DFT results

rock salt AlN with Sc on 37.5% of the cation sites, stress-free, one quasi-random Al30Sc18N48 cell
functional: HSE06 on r²SCAN+rVV10 geometries
remark: this method missed its lab check
calculated band-gap energy (counting any defect levels): 2.3 eV